monoclinic CuReO4 (P2/c); r2SCAN+rVV10; V/N: 10.7 Å³/atom
monoclinic CaCoAlO4 (P21/m); r2SCAN; V/N: 10.7 Å³/atom
monoclinic Cu5Ga3S7 (Cm); r2SCAN; V/N: 18.0 Å³/atom
monoclinic KBaScGe2O7 (Cc); r2SCAN; V/N: 14.4 Å³/atom